{"compound": "Si/Ti-terminated (0001) face of Ti5Si3 with one germanium atom substituted at a top-layer silicon site", "method": "RPBE on rescaled rev-vdW-DF2 geometries", "remark": "the same calculation in rev-vdW-DF2 missed its lab check on pure metals; reference state: run without spin, though it may be magnetic", "segregation energy E_seg with respect to the same type of site at a depth of 5.1 Å (negative if this site is favoured) [eV]": -0.39}
{"compound": "Nb-substituted NiAl(100) (Al-terminated, one Al → Nb, site depth 2.9 Å)", "method": "r2SCAN+rVV10 on rescaled rev-vdW-DF2 geometries", "remark": "the same calculation in rev-vdW-DF2 missed its lab check on pure metals", "segregation energy E_seg with respect to the same type of site at a depth of 5.7 Å (negative if this site is favoured) [eV]": -0.21}
{"compound": "one Ir atom filling a single Si vacancy 3.0 Å beneath the Co/Si-terminated (100) facet of CoSi", "method": "RPBE on rescaled rev-vdW-DF2 geometries", "remark": "the same calculation in rev-vdW-DF2 missed its lab check on pure metals", "segregation energy E_seg with respect to the same type of site at a depth of 4.4 Å (negative if this site is favoured) [eV]": -0.09}
{"compound": "N-terminated ε-TaN(10-11) with one Ta atom 0.6 Å below the surface replaced by In", "system": "In moves off-site on relaxation", "method": "rev-vdW-DF2", "remark": "this method missed its lab check on pure metals; reference state: metastable, as a structure with a displaced host atom lies lower", "segregation energy E_seg with respect to the same type of site at a depth of 3.7 Å (negative if this site is favoured) [eV]": -4.00}
{"compound": "platinum (Pt)", "space_group": "Fm-3m, cubic", "system": "Zr replacing Pt at the peak of the γ-surface path for a 1/6[11-2] displacement on (111)", "method": "PBEsol on r2SCAN geometries", "remark": "not checked against measurements", "segregation energy at the site closest to the fault plane (negative = bound) [eV]": -0.139, "segregation energy at the lowest-energy site near the fault (negative = bound) [eV]": -0.147}
{"compound": "elemental silver (Ag)", "space_group": "Fm-3m, cubic", "system": "La solute atom at an Ag lattice site, coherent TB on (111),", "method": "RPBE on rescaled r2SCAN geometries (VASP)", "remark": "not checked against measurements", "segregation energy at the site closest to the fault plane (negative = bound) [eV]": -0.023, "segregation energy on the site near the fault that is lowest in r2SCAN but not in this method, negative if bound [eV]": -0.015}